Task: estimate the HSE06 result for Ni$_{7}$PtCoPd$_{3}$ (space group Pmm2) (lattice parameters set to Fe$_{3}$CoPtNi$_{7}$ values).
Answer: mean density of states in a window of roughly ±0.4 eV centred on E$_{F}$ 0.350 states/eV per atom, degree of spin polarisation around E$_{F}$ -38.36 % and highest spin moment of any atom 2.295 Bohr magnetons

Task: estimate the r2SCAN result for PbSnIn$_{2}$Cu$_{8}$Sb$_{4}$ (space group Cmmm) (remark: doubtful).
Answer: mean density of states in a window of roughly ±0.4 eV centred on E$_{F}$ 0.410 states/eV per atom

Task: estimate the optPBE-vdW result for AlPt$_{2}$ (space group Pnma) ((010) in-plane biaxial strain of -2.4%).
Answer: mean density of states in a window of roughly ±0.4 eV centred on E$_{F}$ 0.367 states/eV per atom

Q: What does PBEsol give for Pt$_{6}$CuMn (space group I4/mmm)?
A: The mean density of states in a window of roughly ±0.4 eV centred on E$_{F}$ is 0.948 states/eV per atom and the highest spin moment of any atom is 3.683 Bohr magnetons.

Task: estimate the r2SCAN result for GaW$_{3}$C$_{2}$ (space group P6$_{3}$/mmc) (-2.4% equibiaxial strain in (0001), other strain components zero).
Answer: mean density of states in a window of roughly ±0.4 eV centred on E$_{F}$ 0.587 states/eV per atom, energy relative to the unstrained structure 28.86 meV/atom and average in-plane stress (tensile positive) -16.16 GPa

Task: estimate the PBEsol+SOC result for NiPtCo$_{5}$Fe$_{7}$ (space group P4mm) (pressure: 20 GPa).
Answer: mean density of states in a window of roughly ±0.4 eV centred on E$_{F}$ 1.014 states/eV per atom, highest spin moment of any atom 2.695 Bohr magnetons and highest atom-resolved orbital moment m$_{L}$ in absolute value 0.061 Bohr magnetons

Task: estimate the PBEsol result for IrPdNi4Ge4Si2 (space group I4mm) (+2.4% biaxial strain in the (100) plane).
Answer: mean density of states in a window of roughly ±0.4 eV centred on E$_{F}$ 0.494 states/eV per atom, energy relative to the unstrained structure 12.38 meV/atom and average in-plane stress (tensile positive) 5.892 GPa

Task: estimate the WC result for ordered Ta$_{0.5}$Nb$_{0.5}$Co$_{2}$ (space group P6$_{3}$mc) ((11-20)-layered antiferromagnetic order).
Answer: mean density of states in a window of roughly ±0.4 eV centred on E$_{F}$ 1.452 states/eV per atom, degree of spin polarisation around E$_{F}$ -1.34 % and highest spin moment of any atom 0.091 Bohr magnetons

Q: What does HSE06 give for Mn3FeCo2Ni6 (space group Pmm2) (+2% biaxial strain in the (001) plane, other dimensions held)?
A: The mean density of states in a window of roughly ±0.4 eV centred on E$_{F}$ is 0.378 states/eV per atom, the degree of spin polarisation around E$_{F}$ is -51.08 % and the highest spin moment of any atom is 3.798 Bohr magnetons.

Task: estimate the PBEsol result for TaTiPtAl3 (space group P-3m1) (P-3m1 order with 25% unlike pairs).
Answer: mean density of states in a window of roughly ±0.4 eV centred on E$_{F}$ 0.673 states/eV per atom and total-energy difference E − E(ordered P63mc) -9.601 meV/atom

Task: estimate the PBEsol result for Be$_{4}$Hg$_{3}$S$_{3}$Te$_{4}$ (space group R3m).
Answer: mean density of states in a window of roughly ±0.4 eV centred on E$_{F}$ 0.136 states/eV per atom

Task: estimate the HSE06 result for AgNi8CuSn2 (space group P3m1).
Answer: mean density of states in a window of roughly ±0.4 eV centred on E$_{F}$ 0.530 states/eV per atom

Q: What does r²SCAN+D3(BJ) give for W$_{3}$NbSe$_{8}$ (space group Pmm2)?
A: The mean density of states in a window of roughly ±0.4 eV centred on E$_{F}$ is 0.263 states/eV per atom.

Task: estimate the rev-vdW-DF2 result for Bi$_{8}$PdZnRh$_{2}$ (space group I4/mmm).
Answer: mean density of states in a window of roughly ±0.4 eV centred on E$_{F}$ 0.368 states/eV per atom

Q: What does PBEsol+D3(BJ) give for CdGeTeO$_{6}$ (space group P-31m)?
A: The mean density of states in a window of roughly ±0.4 eV centred on E$_{F}$ is 0.546 states/eV per atom.

Task: estimate the rev-vdW-DF2 result for ordered WSe$_{1.2}$Te$_{0.8}$ (space group P-3m1) (lattice parameters set to Pt$_{5}$Se$_{6}$Te$_{4}$ values).
Answer: mean density of states in a window of roughly ±0.4 eV centred on E$_{F}$ 0.968 states/eV per atom